Q: What does r2SCAN+rVV10 give for a surface Si atom (bonded to 4 Ni and Si, and to Ta of the adsorbate; level with the adsorbate-free surface's top heavy atom) beside reacted TaCl5 (split into Cl3Ta (on Ni and Si) and 2 × Cl (on Si)) on clean (010)-oriented NiSi surface (Pnma convention, b shorter than a and c) (areal coverage of 0.89 per square nanometer) (remark: the thin slab distorts; the surface is metastable, as it has a lower form; other products may be lower)?
A: The length of the shortest silicon–nickel bond is 2.35 Å, the longest Si–Ni bond is 2.51 Å, the Si–Si bond length is 2.54 Å and the Si(surface)-Ta(adsorbate) bond distance is 2.46 Å.